{"formula": "ordered MoS0.6Se1.4", "sg": "Cm", "case": "Te_S (site 2 of 3), Te doping level: 16.7%", "xc": "mBEEF", "theoretical largest spacing between adjacent energy levels near the Fermi level [eV]": 1.115, "theoretical ε(lowest unoccupied) − ε(highest occupied) [eV]": 1.115}
{"formula": "Ba5Hf4S13", "sg": "I4/mmm", "xc": "r²SCAN", "theoretical largest spacing between adjacent energy levels near the Fermi level [eV]": 0.955, "theoretical ε(lowest unoccupied) − ε(highest occupied) [eV]": 0.955}
{"formula": "Cs2ZnSnTe4", "sg": "I-42m", "case": "Ge_Sn, substitution level 1/4", "xc": "DD-PBE0", "theoretical largest spacing between adjacent energy levels near the Fermi level [eV]": 1.833, "theoretical ε(lowest unoccupied) − ε(highest occupied) [eV]": 1.833}
{"formula": "BiN9", "sg": "P-1", "case": "V_N^{0} (site 3 of 9), simulation box of 40 atoms", "xc": "HSE06+D3(BJ)", "theoretical largest spacing between adjacent energy levels near the Fermi level [eV]": 2.652, "theoretical ε(lowest unoccupied) − ε(highest occupied) [eV]": 0.000}